| Compound | Case | Functional | Remark | log K for binding at 25 °C |
|---|---|---|---|---|
| ligand exchange reaction [In(H2O)6]³⁺ + C2H2N3⁻ → [In(C2H3N3)(OH)(H2O)4]²⁺ + H2O in water | ligand, in any protonation state: 1,2,3-triazole | r2SCAN-D4/SMD//B3LYP-D4 with 12 explicit outer waters | the same calculation in ωB97M-V/SMD missed its lab check; the method's mean absolute error on like measurements is 1.9 log units | 7.5 |
| F⁻ coordination to aqueous [SiF5(H2O)]⁻ that releases H2O and forms [SiF6]²⁻ | - | r2SCAN-D4/SMD//B3LYP-D4 with no outer waters | the same calculation in ωB97M-V/SMD missed its lab check; the method's mean absolute error on like measurements is 8.8 log units | 16.0 |